First-principles data

fcc argon [Fm-3m], ε_biax = -0.8% in the (111) plane; PET-OMat-S+D3(BJ) (machine-learned potential); ΔE vs. the undeformed cell: 0.163 meV atom⁻¹; mean in-plane normal stress in the tension-positive convention: -0.075 GPa
In5P2Bi2Sb [C2], +1.5% biaxial strain in the (001) plane; GGA-PBEsol; ΔE vs. the undeformed cell: 2.604 meV atom⁻¹; mean in-plane normal stress in the tension-positive convention: 1.036 GPa
orthorhombic WAlO4 [Cmmm], uniaxial strain ∥ [010]: +1.5%; PET-OMAD-S (machine-learned potential); ΔE vs. the undeformed cell: 2.668 meV atom⁻¹; uniaxial stress σ (positive in tension): 5.330 GPa
hexagonal CaAuSb [P63mc], ε_biax = +0.8% in the (10-10) plane; GGA-PBEsol; ΔE vs. the undeformed cell: 0.838 meV atom⁻¹; mean in-plane normal stress in the tension-positive convention: 0.722 GPa
Pb6S5Se [C2/m], +1.6% uniaxial strain along [100]; r²SCAN; ΔE vs. the undeformed cell: 1.343 meV atom⁻¹; uniaxial stress σ (positive in tension): 1.025 GPa
rhombohedral In3Ga3PAs5 [R3], uniaxial strain ∥ [0001]: -0.5%; GGA-PBEsol; ΔE vs. the undeformed cell: 0.254 meV atom⁻¹; uniaxial stress σ (positive in tension): -0.603 GPa
orthorhombic ordered W0.6Mo0.4 [Fmmm], uniaxial strain ∥ [001]: +1.5%; EAM (force field); ΔE vs. the undeformed cell: 4.113 meV atom⁻¹; uniaxial stress σ (positive in tension): 5.557 GPa
tetragonal WTiO4 [I41md], +2.4% biaxial strain parallel to (001), zero out-of-plane strain; GGA-PBEsol; ΔE vs. the undeformed cell: 20.43 meV atom⁻¹; mean in-plane normal stress in the tension-positive convention: 12.27 GPa
orthorhombic strontium pyrotantalate [Cmc21], uniaxially strained by +1.5% along [010], zero transverse strain; r²SCAN; ΔE vs. the undeformed cell: 1.506 meV atom⁻¹; uniaxial stress σ (positive in tension): 2.743 GPa
tetragonal Ti4Mn3Pd [P4/mmm], uniaxial strain ∥ [110]: +0.8%; SevenNet-l3i5 (machine-learned potential); ΔE vs. the undeformed cell: 0.394 meV atom⁻¹; uniaxial stress σ (positive in tension): 1.152 GPa
tetragonal AgCu [P4/mmm], uniaxial strain ∥ [110]: -0.75%; PET-OMat-S (machine-learned potential); ΔE vs. the undeformed cell: 0.148 meV atom⁻¹; uniaxial stress σ (positive in tension): -0.417 GPa
tetragonal Zr4NO [I41md], uniaxial strain ∥ [001]: -3%; r²SCAN; ΔE vs. the undeformed cell: 14.90 meV atom⁻¹; uniaxial stress σ (positive in tension): -10.00 GPa
monoclinic GaAl2P3 [Cc], uniaxial strain ∥ [100]: +2%; LDA; ΔE vs. the undeformed cell: 3.186 meV atom⁻¹; uniaxial stress σ (positive in tension): 2.604 GPa
monoclinic Ti5Mo3C2N2 [C2], +4.5% [100]/[010] shear strain; PET-MAD-S 1.6 (machine-learned potential); ΔE vs. the undeformed cell: 8.223 meV atom⁻¹; shearing stress: 4.705 GPa
tetragonal Hf3FeRh2 [P4/mmm], ε_biax = +2.4% in the (001) plane; GGA-PBEsol (remark: doubtful); ΔE vs. the undeformed cell: 0.591 meV atom⁻¹
hexagonal Sr6Ca6SnSi5 [P-6], ε_biax = +1.5% in the (0001) plane; r²SCAN; ΔE vs. the undeformed cell: 3.228 meV atom⁻¹; mean in-plane normal stress in the tension-positive convention: 1.125 GPa
monoclinic ordered Hf0.25Ti0.75O2 [Cm], ε_biax = +2% in the (100) plane; GGA-PBEsol; ΔE vs. the undeformed cell: 7.372 meV atom⁻¹; mean in-plane normal stress in the tension-positive convention: 5.062 GPa
Sr3AsClBr2 [P4/mmm], +0.5% biaxial strain in the (001) plane; MACE-MPA-0 (machine-learned potential); ΔE vs. the undeformed cell: 0.448 meV atom⁻¹; mean in-plane normal stress in the tension-positive convention: 0.408 GPa
hexagonal lithium peroxide, uniaxial strain ∥ [1-100]: -1.5%; MACE-MPA-0 (machine-learned potential); ΔE vs. the undeformed cell: 0.865 meV atom⁻¹; uniaxial stress σ (positive in tension): -2.141 GPa
87R-SiC [R3m], +1.5% uniaxial strain along [1-100], other dimensions held; GGA-PBEsol; ΔE vs. the undeformed cell: 3.516 meV atom⁻¹; uniaxial stress σ (positive in tension): 7.196 GPa
In2Al5P5Sb2 [R3m], -3% uniaxial strain along [11-20]; GGA-PBEsol; ΔE vs. the undeformed cell: 6.506 meV atom⁻¹; uniaxial stress σ (positive in tension): -2.784 GPa
In5Br4I [C2/m], +3.6% shear strain between [001] and [010]; SevenNet-l3i5 (machine-learned potential); ΔE vs. the undeformed cell: 1.141 meV atom⁻¹; shearing stress: 0.256 GPa
Pt3Al [Pm-3m], -2% biaxial strain in the (111) plane; r²SCAN (remark: doubtful); ΔE vs. the undeformed cell: 18.14 meV atom⁻¹
beta-InSe [P63/mmc], +2% uniaxial strain along [0001], other dimensions held; r2SCAN+D3(BJ); ΔE vs. the undeformed cell: 1.081 meV atom⁻¹; uniaxial stress σ (positive in tension): 0.539 GPa
monoclinic ordered Al0.5Ga0.5Te [Cm], ε_biax = +1.5% in the (001) plane; SevenNet-l3i5+D3(BJ) (machine-learned potential); ΔE vs. the undeformed cell: 3.437 meV atom⁻¹; mean in-plane normal stress in the tension-positive convention: 1.189 GPa
triclinic Sc2HfZr2Co2 [P1], uniaxial strain ∥ [100]: +1%; r²SCAN; ΔE vs. the undeformed cell: 0.665 meV atom⁻¹; uniaxial stress σ (positive in tension): 0.951 GPa
trigonal In5GaP6 [P3m1], ε_biax = +1% in the (0001) plane; PET-OMat-S (machine-learned potential); ΔE vs. the undeformed cell: 2.055 meV atom⁻¹; mean in-plane normal stress in the tension-positive convention: 1.282 GPa
Hf5S6Te4 [P3m1], +2.25% biaxial strain in the (0001) plane, other dimensions held; r2SCAN+D3(BJ); ΔE vs. the undeformed cell: 9.732 meV atom⁻¹; mean in-plane normal stress in the tension-positive convention: 2.846 GPa
Hf2InP [P63/mmc], +1.5% biaxial strain in the (0001) plane; r²SCAN (remark: doubtful); ΔE vs. the undeformed cell: 4.630 meV atom⁻¹
monoclinic ordered Hg0.6Zn0.4Se [Cm], uniaxially strained by +3% along [100], zero transverse strain; GGA-PBEsol; ΔE vs. the undeformed cell: 6.363 meV atom⁻¹; uniaxial stress σ (positive in tension): 2.654 GPa
orthorhombic mercuric chloride [Pnma], +4.5% biaxial strain parallel to (100), zero out-of-plane strain; PET-OMat-S+D3(BJ) (machine-learned potential); ΔE vs. the undeformed cell: 8.345 meV atom⁻¹; mean in-plane normal stress in the tension-positive convention: 0.898 GPa
monoclinic Te2SeSO8 [Cm], uniaxial strain ∥ [010]: +0.5%; GGA-PBEsol; ΔE vs. the undeformed cell: 0.198 meV atom⁻¹; uniaxial stress σ (positive in tension): 1.123 GPa